Simulation summary

Compound  Space group  Case  Method  Remark  Result
amorphous In-Ga oxide (In:Ga = 1:2)  -  O atom (bonded to 1 In and 2 Ga; 3.47 Å from the defect) at interstitial H (charge +1; as a hydroxyl; nearest metals Ga at 2.5 Å, Ga at 2.6 Å, In at 2.7 Å, Ga at 2.7 Å and In at 2.9 Å)  r²SCAN  such values missed their lab check; a learned potential made the glass; includes a lasting rearrangement of the glass  ¹⁷O quadrupolar coupling constant C_Q 4.16 MHz; asymmetry ηQ of the quadrupole coupling tensor 0.19
ZrHfO4  P-1  point defect S_O, an ordered alloy, on the 2i site with 1 Hf + 2 Zr + 1 O neighbours at a mean 2.20 Å  r2SCAN with HSE06 band edges  a further charge may be stable  upper limit of the stable charge-state range 6 e; lowest thermodynamically stable charge state 0.00 e